Simulation summary

CdAt2 (space group R-3m), sheet, 3 layers by HSE06+D3 → ionisation energy 6.34 eV
ZrS2IBr (space group P-1) by rev-vdW-DF2 → orientationally averaged effective hole mass (harmonic average) 1.774 m_e
Mg2MnI6, neutral Mn vacancy in a sheet, 36-atom cell by hybrid DFT (HSE06) → calculated largest energy gap near the Fermi level 3.628 eV, calculated E_gap (HOMO-LUMO) 0.141 eV, total spin magnetic moment of the cell 13 μB, maximum local spin moment 4.621 μB
NbMo5Pt2 (space group P-4m2), Zn at the Pt position, 1 in 8 by DFT (PBEsol) → energy of substitution 0.60 eV
Ag2AlGaS2Te2 (space group C2) by DFT (PBEsol) → atomic volume 24.9 Å3/atom
FeBi2SnO6 (space group P21/c), (0 1 0) surface plane, 12.0 Å film by HSE12s → calculated band gap 3.32 eV
ordered In0.8Ga0.2As (space group R3m), (11-20) surface plane, 6.4 Å film by DFT (r2SCAN) → surface energy σ 0.61 J/m²
CaZnAsH (space group Cmc21) by GW (G0W0@PBEsol) → calculated band gap 1.66 eV